Crystal & Symmetry & Theory & Result \\
\hline
MgAu$_{3}$B (magnesium gold boride) & Pm$\bar{3}$m & MACE-MPA-0 (machine-learned potential) & shear modulus (Hill average) 10.75 GPa; Young's modulus (Hill average) 31.19 GPa; elastic constant C11 172.8 GPa; elastic constant C12 72.45 GPa; elastic constant C44 0.63 GPa; Poisson's ratio (Hill average) 0.451 \\
ordered Hf$_{3}$Sc$_{0.5}$In$_{0.5}$N & Amm2 & PET-OMAD-S (machine-learned potential) & shear modulus (Hill average) 63.47 GPa; Young's modulus (Hill average) 161.8 GPa; highest zone-centre vibration of the computed cell 545.8 cm⁻¹; energy of mixing from Hf3InN and Hf3ScN in the Cmcm structure 6.042 meV/atom; Poisson's ratio (Hill average) 0.275; longitudinal speed of sound in a polycrystal 4.156 km/s \\
Al$_{6}$WO$_{12}$ (aluminum tungsten oxide) & R$\bar{3}$ & GGA-PBEsol & shear modulus (Hill average) 118.1 GPa; Young's modulus (Hill average) 302.1 GPa; elastic constant C11 381.1 GPa; elastic constant C12 134.3 GPa; elastic constant C13 165.4 GPa \\
Ag$_{2}$CaPbCl$_{6}$ (silver calcium lead chloride) & R3 & GGA-PBEsol & shear modulus (Hill average) 6.49 GPa; Young's modulus (Hill average) 18.44 GPa; elastic constant C11 47.73 GPa; elastic constant C12 34.95 GPa; elastic constant C13 34.57 GPa; elastic constant C33 43.38 GPa \\
LaBa$_{2}$SbO$_{6}$ & C2/m & GGA-PBEsol & shear modulus (Hill average) 40.48 GPa; Young's modulus (Hill average) 109.7 GPa; Poisson's ratio (Hill average) 0.355; longitudinal speed of sound in a polycrystal 5.231 km/s; transverse speed of sound in a polycrystal 2.477 km/s \\
tetragonal scheelite VBiO$_{4}$ & - & PET-OMAD-S (machine-learned potential) & shear modulus (Hill average) 48.10 GPa; Young's modulus (Hill average) 128.6 GPa; elastic constant C11 199.6 GPa; elastic constant C12 116.2 GPa; elastic constant C13 93.48 GPa; elastic constant C33 178.8 GPa \\
ordered LaY$_{2}$Sn$_{0.5}$Si$_{0.5}$C & I4/mmm & PET-MAD-S 1.6 (machine-learned potential) & shear modulus (Hill average) 54.20 GPa; Young's modulus (Hill average) 131.3 GPa; highest zone-centre vibration of the computed cell 484.0 cm⁻¹; Poisson's ratio (Hill average) 0.212; longitudinal speed of sound in a polycrystal 5.200 km/s; transverse speed of sound in a polycrystal 3.145 km/s \\
CuAlSeS & Cc & SevenNet-0 (machine-learned potential) & shear modulus (Hill average) 25.64 GPa; Young's modulus (Hill average) 68.37 GPa; highest zone-centre vibration of the computed cell 388.1 cm⁻¹; energy of mixing from CuAlSe2 and CuAlS2 in the I-42d structure 6.829 meV/atom; Poisson's ratio (Hill average) 0.333; longitudinal speed of sound in a polycrystal 4.995 km/s \\
Na2CaCl4 & C2/m & MACE-MPA-0 (machine-learned potential) & shear modulus (Hill average) 5.12 GPa; Young's modulus (Hill average) 13.91 GPa; Poisson's ratio (Hill average) 0.359; longitudinal speed of sound in a polycrystal 3.429 km/s; transverse speed of sound in a polycrystal 1.608 km/s; elastic Debye temperature 179.0 K \\
TlSbTeO$_{6}$ & P312 & MACE-MPA-0 (machine-learned potential) & shear modulus (Hill average) 24.35 GPa; Young's modulus (Hill average) 63.43 GPa; elastic constant C11 158.5 GPa; elastic constant C12 76.00 GPa; elastic constant C13 17.52 GPa; elastic constant C33 49.53 GPa \\
TaRu$_{2}$Co intermetallic & P4/mmm & PET-OMat-S (machine-learned potential) & shear modulus (Hill average) 108.8 GPa; Young's modulus (Hill average) 284.1 GPa; elastic constant C11 336.3 GPa; elastic constant C12 179.9 GPa; elastic constant C13 209.9 GPa; elastic constant C33 325.7 GPa \\
AlGe3C3N & Pm & PET-OMat-S (machine-learned potential) & shear modulus (Hill average) 135.2 GPa; Young's modulus (Hill average) 318.5 GPa; highest zone-centre vibration of the computed cell 758.4 cm⁻¹; Poisson's ratio (Hill average) 0.177; Vickers hardness (empirical estimate) 20.42 GPa; longitudinal speed of sound in a polycrystal 8.196 km/s \\